Computed values

formula & system & method & remark & result \\
\hline
W(110) (clean surface) & reaction MoCl5 → MoCl4* + Cl* at a full inhibitor layer of pinacolborane (bound by HBpin → BC6H12O2* + ½ H2; 2.7 per nm²), 1.48 nm² supercell, gas pressure 10 Pa & transition-state theory on r²SCAN+rVV10 & not checked against measurements; each molecule is taken to wait as the bound ion; from a constrained structure, not a true saddle; the inhibitors move aside, over an unknown barrier; the rate leaves out the wait in a deeper state, so may be far too fast; the top may be a constrained point on the way into the layer; with estimated vibrations & log10 of the reverse rate constant in s⁻¹ (400 °C) -7.4; log10 of the reaction probability per collision (400 °C) 0.0 \\
clean TiN(100) & reaction Ru(tmm)(CO)3 → Ru(tmm)(CO)2* + CO* (Ru(tmm)(CO)3 = tricarbonyl(trimethylenemethane)ruthenium) at a full inhibitor layer of acetone (bound by acetone → C3H5O* + ½ H2; 3.4 per nm²), 1.78 nm² supercell, gas pressure 10 Pa & transition-state theory on optB88-vdW//r²SCAN+rVV10 & not checked against measurements; from a constrained structure, not a true saddle; its electronic state is in doubt; other bonds change too; with estimated vibrations & log10 of the reverse rate constant in s⁻¹ (250 °C) 6.8 \\
Cu(111) (clean surface) & reaction Ru(tmm)(CO)3 → Ru(tmm)(CO)2* + CO* (Ru(tmm)(CO)3 = tricarbonyl(trimethylenemethane)ruthenium) at a full inhibitor layer of hexafluoroacetylacetone (enol) (bound by Hhfac → C5HO2F6* + ½ H2; 2.7 per nm²), less one molecule per cell,, 1.48 nm² supercell, gas pressure 10 Pa & transition-state theory on r²SCAN+rVV10 & not checked against measurements; the inhibitors move aside, over an unknown barrier; with estimated vibrations & log10 of the reverse rate constant in s⁻¹ (250 °C) 6.2 \\
Ru(0001) (clean surface) & reaction HfCp2Me2 → C12H15Hf* + H* (by C-H scission; HfCp2Me2 = bis(cyclopentadienyl)dimethylhafnium) at a full inhibitor layer of (dimethylamino)trimethylsilane (bound by SiMe3(NMe2) → SiC5H14N* + ½ H2; 1.9 per nm²), less one molecule per cell,, 1.57 nm² supercell, gas pressure 10 Pa & transition-state theory on r²SCAN+rVV10 & not checked against measurements; an unconfirmed saddle; no path to this product was searched; the inhibitors move aside, over an unknown barrier; with estimated vibrations & log10 of the reverse rate constant in s⁻¹ (250 °C) -0.2 \\
Mo(110) (clean surface) & reaction [C7H15F3NSi]* + MoCl5 → Cl* + [C7H15F3NSi]MoCl4* at a full inhibitor layer of (dimethylamino)dimethyl(3,3,3-trifluoropropyl)silane (bound by SiMe2(C2H4CF3)(NMe2) → SiC7H15NF3* + ½ H2; 2.0 per nm²), 1.54 nm² supercell, gas pressure 10 Pa & transition-state theory on optB88-vdW//r²SCAN+rVV10 & not checked against measurements; from a constrained structure, not a true saddle; the top may be a constrained point on the way into the layer; with estimated vibrations & log10 of the reverse rate constant in s⁻¹ (400 °C) -7.1; log10 of the reaction probability per collision (400 °C) 0.0 \\
hydroxylated hexagonal La2O3(0001), with 10.0 OH per nm² & reaction [C6H6N]* + MoO2Cl2 → Cl* + [C6H6N]MoO2Cl at a full inhibitor layer of aniline (bound by aniline + OH* → C6H6N* + H2O; 3.3 per nm²), 1.20 nm² cell, gas at 10 Pa & transition-state theory on r²SCAN+rVV10 & not checked against measurements; from a constrained structure, not a true saddle; other bonds change too; the constraint may raise the top; the slab has a lower form; the surface has many forms, and lower ones may exist; with estimated vibrations & log10 of the reverse rate constant in s⁻¹ (400 °C) 3.3 \\
distorted bare cubic TaN(100) surface & reaction MoO2Cl2 → MoO2Cl* + Cl* at a full inhibitor layer of bis(dimethylamino)dimethylsilane (bound by SiMe2(NMe2)2 → SiC4H12N* + C2H6N*; 1.3 per nm²), less one molecule per cell,, 1.54 nm² supercell, gas pressure 10 Pa & transition-state theory on r²SCAN+rVV10 & not checked against measurements; other bonds change too; the ideal slab's distortion is peculiar to this cell; with estimated vibrations & log10 of the reverse rate constant in s⁻¹ (400 °C) 4.2 \\
hydrogen-passivated Si₀.₅Ge₀.₅(100)-(2×1) surface with a single H on every dimer atom & reaction MoOCl4 → MoCl4* + O*, 1.22 nm² supercell, gas pressure 10 Pa & transition-state theory on rev-vdW-DF2//r²SCAN+rVV10 & this method missed its lab check on sticking probabilities; a higher saddle may lie on the way; one random arrangement of the alloy; other bonds change too; with estimated vibrations & log10 of the reverse rate constant in s⁻¹ (250 °C) 1.5 \\
OH-terminated amorphous HfO₂ (6.7 OH nm⁻²) & reaction MoCl5 → MoCl4* + Cl* at a full inhibitor layer of trimethoxy(propyl)silane (bound by Si(nPr)(OMe)3 + H* → SiC5H13O2* + CH4O; 2.5 per nm²), 1.19 nm² supercell, gas pressure 10 Pa & transition-state theory on optB88-vdW//r²SCAN+rVV10 & not checked against measurements; a product has no bond to the surface, and might desorb; a surface atom is drawn up, over an unknown barrier; from a constrained structure, not a true saddle; one patch of a glass that a learned potential made; with estimated vibrations & log10 of the reverse rate constant in s⁻¹ (400 °C) -11.1 \\
a-Si₃N₄ with 4.3 F/nm² and 4.3 NH/nm² & reaction N-H* + Ru(EtCp)2 → N-Ru(EtCp)* + EtCpH (Ru(EtCp)2 = bis(ethylcyclopentadienyl)ruthenium), 1.16 nm² supercell, gas pressure 10 Pa & transition-state theory on HSE06-D3(BJ)//r²SCAN+rVV10 & r2SCAN+rVV10 missed its lab check on sticking probabilities; its edge-sharing tetrahedra may be unusually reactive; one patch of a glass that a learned potential made; the slab has a lower form & log10 of the reverse rate constant in s⁻¹ (250 °C) 5.3 \\
OH-terminated amorphous Al₂O₃ (7.2 OH nm⁻²) & reaction O-H* + MoO2(acac)2 → O-MoO2(acac)* + Hacac (MoO2(acac)2 = bis(acetylacetonato)dioxomolybdenum) at a full inhibitor layer of acetylacetone (enol) (bound by Hacac + OH* → C5H7O2* + H2O; 3.6 per nm²), less one molecule per cell,, 1.11 nm² supercell, gas pressure 10 Pa & transition-state theory on optB88-vdW//r²SCAN+rVV10 & not checked against measurements; from a constrained structure, not a true saddle; one patch of a glass that a learned potential made; the inhibitors move aside, over an unknown barrier; the slab has a lower form; the top may be a constrained point on the way into the layer; with estimated vibrations & log10 of the reverse rate constant in s⁻¹ (250 °C) 6.1; log10 of the reaction probability per collision (250 °C) -7.4 \\
Co native oxide surface model: wurtzite CoO(0001), 5.7 OH/nm², all bridging & reaction C2H5O* + H2O → EtOH + OH* at a full inhibitor layer of ethanol (bound by EtOH + OH* → C2H5O* + H2O; 5.7 per nm²), 1.40 nm² supercell, gas pressure 10 Pa & transition-state theory on r²SCAN+rVV10 & this method missed its lab check on layers' densities and losses; the reference surface relaxed to a lower form & log10 of the reverse rate constant in s⁻¹ (250 °C) 11.2; Arrhenius activation energy of desorption of the gaseous product (250 °C) 0.62 eV; log10 of the prefactor of desorption of the gaseous product in s⁻¹ (250 °C) 17.5; log10 of the rate constant of desorption of the gaseous product in s⁻¹ (250 °C) 11.5; log10 of the reaction probability per collision (250 °C) -2.0 \\